When a complex of Cl at the Se position and Ta at the W position in 2H-tungsten(IV) selenide (2H polytype, at the measured lattice, charge 0, atom: Ta with 1 Cl at 2.50 Å and 5 Se at 2.54 to 2.56 Å, part of the defect) is calculated with r2SCAN, the Ta Bader charge q (ground state) is 1.53 e.